compound	system	theory	remark	result
clean AlN(10-10)	ordered monolayer of the phosphonic acid C12H27O3P (R-PO(OH)2 → RPO3H* + H*, R = dodecyl, H* on a surface anion), 4.32 molecules per nm², 2 per cell	rev-vdW-DF2	not checked against measurements; protons moved, so the layer isn't quite the equation's product; the molecules pull a cation off the surface, and may etch it	reaction energy per molecule (from the uncoated surface and the gas, negative if favourable) -6.49 eV; reaction energy per area (from the uncoated surface and the gas, negative if favourable) -28.0 eV/nm²
(0001) face of bare titanium	ordered monolayer of the phosphonic acid C10H6F17O3P (R-PO(OH)2 → RPO3H* + ½ H2, R = 1H,1H,2H,2H-perfluorodecyl), 3.37 molecules per nm², 1 per cell	BEEF-vdW on rev-vdW-DF2 geometries	not checked against measurements; r2SCAN+rVV10's magnetism here may be an artefact; a packing with broken molecules is lower, so the layer may not last; without spin, though the layer may be magnetic	reaction energy per molecule (from the uncoated surface and the gas, negative if favourable) -4.36 eV
(111) face of bare silver	ordered monolayer of the amine C12H27N (R-NH2 → RNH2*, R = dodecyl), 3.97 molecules per nm², 2 per cell	BEEF-vdW on rev-vdW-DF2 geometries	not checked against measurements	reaction energy per molecule (from the uncoated surface and the gas, negative if favourable) -0.88 eV; work function of the uncoated surface 4.67 eV
bare rutile TiO2(110)	ordered monolayer of the carboxylic acid C3H6O2 (R-COOH → RCOO* + H*, R = ethyl, H* on a surface anion), 2.61 molecules per nm², 1 per cell	optB88-vdW on rev-vdW-DF2 geometries	not checked against measurements; sensitive to the slab's thickness	reaction energy per molecule (from the uncoated surface and the gas, negative if favourable) -2.00 eV
(0001) face of bare cobalt	ordered monolayer of the phosphonic acid C7H9O3P (R-PO(OH)2 → RPO3H* + ½ H2, R = benzyl), 3.17 molecules per nm², 1 per cell	optB88-vdW on rev-vdW-DF2 geometries	not checked against measurements	reaction energy per molecule (from the uncoated surface and the gas, negative if favourable) -2.35 eV
bare rutile SnO2(110)	ordered monolayer of the sulfonic acid C4H10O3S (R-SO3H → RSO3* + H*, R = butyl, H* on a surface anion), 3.11 molecules per nm², 2 per cell	optB88-vdW on rev-vdW-DF2 geometries	not checked against measurements; sensitive to the slab's thickness	reaction energy per molecule (from the uncoated surface and the gas, negative if favourable) -3.15 eV
(0001) face of bare rhenium	ordered monolayer of the carboxylic acid C5H10O2 (R-COOH → RCOO* + ½ H2, R = butyl), 4.36 molecules per nm², 2 per cell	BEEF-vdW on rev-vdW-DF2 geometries	not checked against measurements	reaction energy per molecule (from the uncoated surface and the gas, negative if favourable) -1.37 eV; work function of the uncoated surface 5.23 eV
bare wurtzite ZnO(10-10)	ordered monolayer of the alcohol C8H18O (R-OH → RO* + H*, R = octyl, H* on a surface anion), 4.47 molecules per nm², 3 per cell	optB88-vdW on rev-vdW-DF2 geometries	not checked against measurements; protons moved, so the layer isn't quite the equation's product	reaction energy per molecule (from the uncoated surface and the gas, negative if favourable) -2.29 eV
(111) face of bare gold	ordered monolayer of the carboxylic acid C3H6O2 (R-COOH → RCOO* + ½ H2, R = ethyl), 5.49 molecules per nm², 2 per cell	BEEF-vdW on rev-vdW-DF2 geometries	not checked against measurements; without the herringbone reconstruction	reaction energy per molecule (from the uncoated surface and the gas, negative if favourable) 0.48 eV; work function of the uncoated surface 5.37 eV
clean ZrN(100)	ordered monolayer of the carboxylic acid C19H38O2 (R-COOH → RCOO* + ½ H2, R = octadecyl), 3.82 molecules per nm², 2 per cell	rev-vdW-DF2	not checked against measurements	reaction energy per molecule (from the uncoated surface and the gas, negative if favourable) -4.39 eV; reaction energy per area (from the uncoated surface and the gas, negative if favourable) -16.8 eV/nm²; work function of the uncoated surface 2.72 eV
adsorbate-free rutile-type GeO2(110)	ordered monolayer of the phosphonic acid C4H11O3P (R-PO(OH)2 → RPO3H* + H*, R = butyl, H* on a surface anion), 3.74 molecules per nm², 2 per cell	BEEF-vdW on rev-vdW-DF2 geometries	not checked against measurements; sensitive to the slab's thickness; a proton has passed between the heads, so the equation gives their average form	reaction energy per molecule (from the uncoated surface and the gas, negative if favourable) -2.06 eV
clean RuO2(110)	ordered monolayer of the amine C6H7N (R-NH2 → RNH2*, R = phenyl), 3.4 molecules per nm², 2 per cell	BEEF-vdW on rev-vdW-DF2 geometries	not checked against measurements; r2SCAN+rVV10's magnetism here may be an artefact; without spin, though the layer may be magnetic	reaction energy per molecule (from the uncoated surface and the gas, negative if favourable) -1.51 eV
clean GaN(10-10)	ordered monolayer of the phosphonic acid C11H25O4P (R-PO(OH)2 → RPO3H* + H*, R = 11-hydroxyundecyl, H* on a surface anion), 3.04 molecules per nm², 1 per cell	optB88-vdW on rev-vdW-DF2 geometries	not checked against measurements; protons moved, so the layer isn't quite the equation's product	reaction energy per molecule (from the uncoated surface and the gas, negative if favourable) -6.57 eV
(111) face of bare platinum	ordered monolayer of the sulfonic acid C18H38O3S (R-SO3H → RSO3* + ½ H2, R = octadecyl), 3.75 molecules per nm², 1 per cell	r2SCAN+rVV10 on rev-vdW-DF2 geometries	not checked against measurements	reaction energy per molecule (from the uncoated surface and the gas, negative if favourable) -2.11 eV; work function of the uncoated surface 5.84 eV
clean TiC(100)	ordered monolayer of the phosphonic acid C12H27O3P (R-PO(OH)2 → RPO3H* + ½ H2, R = dodecyl), 3.57 molecules per nm², 1 per cell	BEEF-vdW on rev-vdW-DF2 geometries	not checked against measurements	reaction energy per molecule (from the uncoated surface and the gas, negative if favourable) -2.15 eV; work function of the uncoated surface 4.66 eV
(111) face of bare iridium	ordered monolayer of the thiol C7H8S (R-SH → RS* + ½ H2, R = benzyl), 5.24 molecules per nm², 2 per cell	optB88-vdW on rev-vdW-DF2 geometries	not checked against measurements; a thicker slab probably binds a little more strongly	reaction energy per molecule (from the uncoated surface and the gas, negative if favourable) -2.04 eV